formula & case & theory & R(O-Si) in the transition-state geometry, new bond [Å] & R(H-Si) in the transition-state geometry, new bond [Å] & transition-state interatomic distance of the O–H bond broken in the reaction [Å] & lower bound on the imaginary frequency of the transition state [1/cm] \\
\hline
clean Si(001)-2×1 & reaction H2O(g) → OH* + H* (dissociative adsorption) at neighbouring atoms of two dimers in one row (bare Si and bare Si), 2.36 nm² cell & r2SCAN+rVV10 & 1.80 & 1.86 & 1.27 & 1255 \\